- Cd3Mg2Se2Te3 (space group R3m): AM05 calculated band gap 0.67 eV
- ZrTiPt (space group Imma): HISS calculated band gap 0.00 eV
- Heusler ScPd2Sn (space group Fm-3m), +3% uniaxial deformation along [001], cell otherwise fixed: HSE03 calculated band gap 0.00 eV [expt.: unstrained ScPd2Sn (BiF3 type, Fm-3m): band gap = 0 eV (a metal, no gap)]
- Ge4Si3C (space group Pm), under biaxial strain of -3.6% in the (100) plane, other dimensions fixed: HSE06 calculated band gap 0.00 eV
- intermetallic Y2AgSn (space group Fm-3m): HSEsol calculated band gap 0.00 eV
- Sc2AsSe (space group P63/mmc): HISS calculated band gap 0.00 eV
- SnZn4SSe4 (space group R3m): HSE12s calculated band gap 0.80 eV
- Ag2SnTeO6 (space group R3): PBEsol calculated band gap 0.00 eV
- TaVMo2 (space group C2/m): r2SCAN+D3(BJ)-ATM+SOC calculated band gap 0.00 eV
- potassium cadmium chloride (K3Cd2Cl7) (space group I4/mmm): PBEsol calculated band gap 2.48 eV
- titanium nickel silicide (TiNiSi4) (space group C2/m): HSE06 calculated band gap 0.00 eV
- In2PAs (space group P3m1), ε_biax = +2.4% in the (0001) plane: HSE06 calculated band gap 0.48 eV